DFT results

Within r²SCAN+rVV10, ScInTe3 (scandium indium telluride) [No. 160] is found to have a volume of 33.0 Å³ per atom.

MgCu6Al6 [Immm] was studied in r2SCAN, where its net magnetic moment equals 0.00 μB per atom.

SrPbO2 (strontium lead oxide) [No. 11] (temperature: 300, mass of: Pb, mass: 87.6) was studied in Boltzmann equation in the hybrid HSE06+D3, with Pb's mass set to 87.6, where its share of the lattice thermal conductivity that is tunnelling between modes at 300 K by the Boltzmann equation in HSE06, with one element's mass changed equals 3.64 %, its share of the heat-carrying phonons' scattering that is by four-phonon collisions at 300 K by the Boltzmann equation in HSE06, with one element's mass changed equals 5.0 %, its free path beyond which half of the heat is carried at 300 K by the Boltzmann equation in HSE06, with one element's mass changed equals 25.5 nm, its lattice thermal conductivity along a at 300 K by the Boltzmann equation in HSE06, with one element's mass changed equals 5.25 W/(m K), its lattice thermal conductivity along b at 300 K by the Boltzmann equation in HSE06, with one element's mass changed equals 8.71 W/(m K) and its lattice thermal conductivity along c at 300 K by the Boltzmann equation in HSE06, with one element's mass changed equals 1.92 W/(m K).

A (1 0 1)-oriented surface of ErWC2 (erbium tungsten carbide) [No. 62] was studied in r2SCAN, where its work function equals 2.76 eV.

Na2ZnSiO4 [No. 7] was studied in the study of doping limits (r²SCAN, against HSE06's band edges), where its n-type doping limit below the conduction-band bottom equals 0.50 eV and its p-type doping limit above the valence-band top equals 1.29 eV.

Within r2SCAN, the (001) surface of FeRh6Al3 [P21/m] is found to have a surface energy of 2.33 J/m².

Ba3Rh(CN)3 [No. 176] was studied in r2SCAN, where its density equals 4.55 g/cm³, its energy above competing phases equals -94 meV/atom and its cohesive energy equals 5.61 eV/atom.

Within the study of doping limits (r²SCAN, against HSE06's band edges), zinc-blende BeS [No. 216] is found to have a n-type doping limit below the conduction-band bottom of 0.09 eV.

Within r²SCAN+D4, Ge4Te3Se [No. 2] is found to have a step in the vacuum level across a free layer of 0.02 eV.

CaCdW2O8 (calcium cadmium tungsten oxide) [No. 82] was studied in r²SCAN+rVV10, where its volume equals 12.5 Å³ per atom.

Within r²SCAN+U, AgTaWO6 (silver tantalum tungsten oxide) [No. 146] (remark: with most of the surface rearranged) is found to have a flatness of the equilibrium shape of 1.

Within r2SCAN, a (1 1 0)-oriented surface of kesterite Cu2BeSnSe4 (remark: may be polar) is found to have a surface energy of 0.50 J/m².